Rh_Ir defect 1.8 Å below the Ir(100) surface | r2SCAN+rVV10 on rescaled rev-vdW-DF2 geometries (remark: the same calculation in rev-vdW-DF2 missed its lab check on pure metals; the real surface reconstructs, unlike this one) | E<sub>f</sub>(Rh_Ir) with respect to solid Rh and Ir -0.07 eV | segregation energy E<sub>seg</sub> with respect to the same type of site at a depth of 3.8 Å (negative if this site is favoured) 0.03 eV
polar orthorhombic (Pca21) Hf0.5Zr0.5O2 with uncompensated vacancies on 1.56% of the O sites, (001) film at 0% biaxial strain, one quasi-random Hf16Zr16O63 cell, uniform polarization reversal with the polar and spacer layers swapping roles | r2SCAN+rVV10 | volume per cation site (TS) 33.55 Å3 | calculated bandgap energy (at the transition state) 1.67 eV
CH<sub>3</sub>N* → CH<sub>2</sub>N* + H* on η2-CuAl(001) (Al/Cu-terminated, axis convention b < c < a) | r2SCAN+rVV10//rev-vdW-DF2 (remark: the same calculation in rev-vdW-DF2 missed its lab check) | barrier height from the adsorbed reactant to the transition state 0.38 eV
monoclinic ZrO2 [P21/c], vanadium (V, which isn't a vacancy) on Zr's site, in its lowest form at each charge | DFT (r2SCAN) (remark: the supercell may bias an open shell's anisotropy; not checked against measurements) | minimum principal component of the elastic dipole tensor for q = 0 (positive = expansive) -11.0 eV | P<sub>2</sub> (q = 0), elastic dipole tensor eigenvalue with P<sub>1</sub> ≤ P<sub>2</sub> ≤ P<sub>3</sub> (positive for expansion) -7.7 eV | highest principal component of the elastic dipole tensor, P<sub>max</sub> (charge state 0, positive for expansion of the host) -5.0 eV
Ni thermal ALD process Ni(CH<sub>2</sub>CHCH<sub>2</sub>)<sub>2</sub>/O<sub>2</sub>/CH<sub>3</sub>OH on Ni(111), doses: 10 Pa for 2 s then 100 Pa for 10 s then 100 Pa for 10 s, with 5 s purges | a mean-field microkinetic model on r2SCAN+rVV10//rev-vdW-DF2 (worse than guessing on published processes) (remark: this model missed its lab check; the model has no sink for the precursor's carbon, so any that stays limits growth; saturation is unsure, as dense layers rebuild the surface; self-limited growth, with solid NiO favoured) | net growth per cycle of nickel at a deposition temperature of 100 °C 0.25 atoms/nm²
bare β-Ga2O3(010), surface Ga atom (bonded to 4 O; 0.7 Å below the adsorbate-free surface's top heavy atom) beside intact adsorbed MoF6, coverage 0.73 per nm² | HSE06 ΔSCF on r2SCAN+rVV10 geometries (remark: its lab check passed, but had no case like this; the surface is metastable, as it has a lower form; partly dissociated, with a bond stretched by over 18%; its calibration, in a metal, may not carry over; at best metastable, as a reacted form is lower; a bond of the surface opens) | Ga 2p3/2 binding energy (referenced to the vacuum level of the adsorbate-free surface, calibrated to one measured line) 1123.72 eV
aqueous Si-N scission of Si(NHSiH<sub>3</sub>)<sub>2</sub>(NH<sub>2</sub>)-NH<sub>2</sub> (SiN cluster model) by 2 HF, 3 further explicit waters, etchant at 1 mol/L, its parts already together, associative path | ωB97M-V/SMD//B3LYP-D4 (remark: this method missed its lab check; ωB97M-V's Si-N barriers are far below those from measured etch rates) | gas-phase electronic contribution to ΔG‡ at 25 °C 52.5 kJ/mol | ΔΔG‡_solv (continuum model, 25 °C) 3.4 kJ/mol | zero-point energy contribution to the Gibbs free energy of activation at 25 °C -14.0 kJ/mol | thermal enthalpy contribution to the Gibbs free energy of activation at 25 °C 4.5 kJ/mol | −TΔ‡S (25 °C) -12.2 kJ/mol
first transition state in the aqueous oxidation of the Si-C bond of Si(OH)F2-CH2SiH3 (a cluster model of SiC or SiCO) by HO2⁻, 3 further explicit waters, etchant at 1 mol/L, multistep oxidation; at this point: Si-O forms | B3LYP-D4/C-PCM | r(Si–C_leaving) 1.842 Å | magnitude of the imaginary frequency ν‡ 67 cm^-1 | forming Si–O bond distance 2.565 Å | angle of the bond being formed to the leaving-group bond 80 degrees
low-density a-InGaZnO<sub>4</sub> (ρ = 4.75 g/cm³), O atom (neighbours In at 2.13 Å (which has 4 O), In at 2.13 Å (5 O), Zn at 2.17 Å (4 O), In at 2.27 Å (5 O); 2.28 Å from the defect) at an O vacancy (charge +2; the missing O was bonded to 3 In and 1 Ga; nearest metals In at 2.4 Å, In at 2.6 Å, Ga at 2.7 Å, In at 3.0 Å and Zn at 3.6 Å) | r2SCAN with a full core hole (remark: such values missed their lab check; a learned potential made the glass; the structure isn't a minimum in HSE06; includes a lasting rearrangement of the glass) | O K-edge XAS onset shift vs. the same atom in the defect-free structure -0.25 eV | ΔE<sub>centroid</sub> (O K-edge XAS, relative to the same atom without the defect) -0.39 eV
bare MgO(100) surface, ordered monolayer of the sulfonic acid C10H5F17O3S (R-SO3H → RSO3* + H*, R = 1H,1H,2H,2H-perfluorodecyl, H* on a surface anion), 3.25 molecules per nm², 2 per cell | r2SCAN+rVV10 on rev-vdW-DF2 geometries (remark: not checked against measurements) | reaction energy per molecule relative to the uncoated surface and gas-phase molecules (negative = favorable) -3.13 eV
cubic Y2O3 [Ia-3], Sb on Y's site, charge -3, spin 1/2, on the Y site with 6 O at a mean 2.28 Å, about C2 symmetry, nucleus: O with 1 Sb at 2.15 Å and 3 Y at 2.15 to 2.18 Å, 2.15 Å from the atom with the most spin, mean of 2 alike | hybrid DFT (HSE06) (remark: this charge is never the stable one) | isotropic part of the ¹⁷O hyperfine tensor -24.3 MHz | anisotropic ¹⁷O hyperfine coupling constant b (A∥ = a + 2b) -13.1 MHz | e²qQ/h for ¹⁷O -2.22 MHz | η 0.35 | ∫(ρ↑ − ρ↓) dV over the atom's Voronoi cell 0.091 electrons | l = 0 projected spin population in the atom's PAW sphere 0.003 electrons
reaction Rh(Me-amd)(CO)* → Rh(Me-amd)* + CO* on Si-terminated MnP-type RhSi(011) (axes b < a < c) precovered with 15.2 Si per nm², 1.58 nm² cell, Me-amd: N,N'-dimethylacetamidinate | rev-vdW-DF2 (remark: this method missed its lab check on clean surfaces' barriers; the surface itself rearranges; the barrier may be far too high, as the path may not begin at the reactant's lowest pose) | reverse reaction barrier with respect to separately adsorbed products 0.29 eV
reaction Sc(acac)3* → Sc(acac)2* + acac* on Al/Sc-terminated Al3Sc(111) precovered with 4.9 CH3 per nm², 2.03 nm² cell, acac: acetylacetonate | RPBE//rev-vdW-DF2 (remark: DFT didn't follow the whole path; the reactant is unbound in this method, so this means little) | barrier height from the adsorbed reactant to the transition state 0.88 eV
gaseous RuOCl, name: chlorooxoruthenium | binary-encounter-Bethe (BEB) theory on G0W0 levels//ωB97X-D3(BJ) (remark: not checked against measurements; a ground state's spin is unsure) | total electron ionization cross section at 70 eV 10.5 Å² | total electron ionization cross section at 100 eV 10.4 Å² | total electron ionization cross section at 200 eV 8.49 Å² | total electron ionization cross section at 500 eV 5.11 Å² | total electron ionization cross section at 1000 eV 3.13 Å²
clean Mo(110), Si atom (in C2H6FSi; bonded to F and 2 C, and to 2 Mo of the surface) of reacted SiMe3F (split into C2H6FSi (on Mo) and CH3 (on Mo)), coverage 0.89 per nm² | RPBE ΔSCF on r2SCAN+rVV10 geometries (remark: not checked against measurements; other products may be lower) | core-level Si 2p3/2 binding-energy shift (relative to Si bonded to F and 3 C in gaseous SiMe3F, after adding the adsorbate-free surface's work function) -1.92 eV
C [Fd-3m], Be on C's site next to a vacancy of C, net spin 1 μB at charge +1 and 0 μB at charge 0 | hybrid DFT (HSE06) (remark: such barriers missed their lab check, and real ones can be far lower) | classical barrier to hole trapping by the defect in charge state 0, from configuration-coordinate curves 0.02 eV | E<sub>b</sub> (Marcus), hole capture, q = 0 0.02 eV